Calculations on TaNi3 (Fmmm) with PBEsol yield a density of electronic states g(E) within roughly 0.4 eV on either side of the Fermi level of 0.440 states/eV per atom, a Voigt–Reuss–Hill shear modulus of 105.8 GPa, a VRH-averaged elastic modulus E of 277.6 GPa, a polycrystalline Poisson's ratio ν (Hill average) of 0.311, a polycrystalline longitudinal sound velocity of 5.569 km/s and an isotropic aggregate V_S of 2.915 km/s.

Calculations on CdMg3Te4 (P-43m, #215) (uniaxial [111] strain of -1.5%) with r²SCAN yield a lattice parameter along the a axis of 6.471 Å, a volumetric mass density of 4.266 g/cc, a mean distance to the closest neighbouring atom of 2.789 Å, a shortest Mg nearest-neighbour distance of 2.781 Å, a d_max from Mg to its first coordination shell of 2.793 Å and a mean transverse normal strain of 0.429 %.

Calculations on Ag3TeSe3Br (R3m, #160) with SCAN yield an effective mass of electrons of 0.19 mₑ.

Calculations on RhAgCs2F6 (Fm-3m, #225) with mBJ yield an effective mass of electrons of 1.59 mₑ.

Calculations on HfAu3NaTe4 (P-43m, #215) with MS1 yield an E_form of -0.52 eV per atom.

Calculations on NiW2 (I4/mcm, #140) with PBEsol yield an E_form of 0.06 eV per atom.

With PBEsol, we obtain for Pd2Sc3Mg (P4/mmm, #123) a density of electronic states g(E) within roughly 0.2 eV on either side of the Fermi level of 0.840 states/eV per atom, a Voigt–Reuss–Hill shear modulus of 37.52 GPa, a VRH-averaged elastic modulus E of 97.37 GPa, a c11 of 143.4 GPa, a c12 of 76.22 GPa and a c13 of 59.27 GPa.

Calculations on Al2AgLiSe4 (I-4, #82) with LDA (remark: without LO-TO splitting) yield a highest-frequency Γ mode without LO–TO splitting of 378 cm⁻¹.